DFT results

Task: estimate the r2SCAN+rVV10 result for the reaction MoCl5 → MoCl4* + Cl* at a full inhibitor layer of aniline (bound by aniline + OH* → C6H6N* + H2O; 4.6 per nm²) on m-HfO2(-111) with surface hydroxyls present as bridging OH (2.3 nm⁻²) and terminal OH (2.3 nm⁻²) (1.31 nm² cell) (remark: not checked against measurements; from a constrained structure, not a true saddle).
Answer: E_TS relative to the separated reactants 5.29 eV, E_a from the adsorbed state 5.97 eV and transition-state energy difference between the inhibited and uninhibited surfaces (inhibited − uninhibited, each at its best site) 8.29 eV

Task: estimate the r2SCAN+rVV10 result for the reaction WF6 → WF5* + F* at a full inhibitor layer of acetic acid (bound by AcOH → C2H3O2* + ½ H2; 7.4 per nm²), less one molecule per cell, on bare W(110) slab (1.48 nm² cell) (remark: not checked against measurements; from a constrained structure, not a true saddle; the inhibitors move aside, over an unknown barrier).
Answer: E_TS relative to the separated reactants 0.93 eV and transition-state energy difference between the inhibited and uninhibited surfaces (inhibited − uninhibited, each at its best site) 3.03 eV

Q: What does r2SCAN+rVV10 give for the reaction O-[C8H11O2Si]* + MoO2Cl2 → O-MoOCl2(O[C8H11O2Si])* at a full inhibitor layer of trimethoxy(phenyl)silane (bound by SiPh(OMe)3 + H* → SiC8H11O2* + CH4O; 1.8 per nm²) on a-Al2O3 (7.2 OH/nm²) (1.11 nm² cell) (remark: not checked against measurements; a higher saddle may lie on the way; an unconfirmed saddle; one patch of a glass that a learned potential made; the slab has a lower form)?
A: The E_TS relative to the separated reactants is -0.56 eV and the E_a from the adsorbed state is 0.30 eV.

Q: What does optB88-vdW//r2SCAN+rVV10 give for the reaction [C4H9S]* + RuCpEt(CO)2 → Et* + [C4H9S]Ru(C5H5)(CO)2 (RuCpEt(CO)2 = dicarbonyl(cyclopentadienyl)(ethyl)ruthenium) at a full inhibitor layer of butanethiol (bound by BuSH → C4H9S* + ½ H2; 6.1 per nm²), less one molecule per cell, on bare Cu(111) slab (1.48 nm² cell) (remark: not checked against measurements; from a constrained structure, not a true saddle)?
A: The E_TS relative to the separated reactants is 3.78 eV and the E_a from the adsorbed state is 4.51 eV.

Q: What does optB88-vdW//r2SCAN+rVV10 give for the reaction HfCp2Me2 → C12H15Hf* + H* (by C-H scission; HfCp2Me2 = bis(cyclopentadienyl)dimethylhafnium) at a full inhibitor layer of acetic acid (bound by AcOH → C2H3O2* + ½ H2; 7.6 per nm²), less one molecule per cell, on bare Ru(0001) slab (1.57 nm² cell) (remark: not checked against measurements; a higher saddle may lie on the way; from a constrained structure, not a true saddle; the inhibitors move aside, over an unknown barrier)?
A: The E_TS relative to the separated reactants is 2.55 eV, the E_a from the adsorbed state is 3.19 eV and the transition-state energy difference between the inhibited and uninhibited surfaces (inhibited − uninhibited, each at its best site) is 3.52 eV.

Q: What does r2SCAN+rVV10 give for the reaction HfCp2Me2 → HfC6H8* + C5H5* + CH3* (in which further bonds part too; HfCp2Me2 = bis(cyclopentadienyl)dimethylhafnium) on bare Mo(110) slab (1.12 nm² cell) (remark: this method missed its lab check on barriers; a higher saddle may lie on the way; other bonds change too; the saddle covers only part of the step)?
A: The E_TS relative to the separated reactants is -2.04 eV and the highest energy barrier from a minimum lying on the path itself is 0.30 eV.

Task: estimate the rev-vdW-DF2//r2SCAN+rVV10 result for the reaction N-[C6H12BO2]* + HfCl4 → N-HfCl3* + [C6H12BO2]Cl at a full inhibitor layer of pinacolborane (bound by HBpin + H* → BC6H12O2* + H2; 1.7 per nm²) on a-Si3N4 with an areal density of 4.3 per nm² for NH2 and 4.3 per nm² for NH (1.16 nm² cell) (remark: not checked against measurements; an unconfirmed saddle; its edge-sharing tetrahedra may be unusually reactive; one patch of a glass that a learned potential made; the slab has a lower form).
Answer: E_TS relative to the separated reactants 0.36 eV and E_a from the adsorbed state 1.67 eV

Task: estimate the rev-vdW-DF2//r2SCAN+rVV10 result for the reaction Mo(CO)6 → Mo(CO)5* + CO* at a full inhibitor layer of hexanethiol (bound by HexSH → C6H13S* + ½ H2; 5.6 per nm²), less one molecule per cell, on bare (100) face of TiN (1.78 nm² cell) (remark: not checked against measurements; from a constrained structure, not a true saddle).
Answer: E_TS relative to the separated reactants 6.38 eV, E_a from the adsorbed state 6.81 eV and transition-state energy difference between the inhibited and uninhibited surfaces (inhibited − uninhibited, each at its best site) 6.95 eV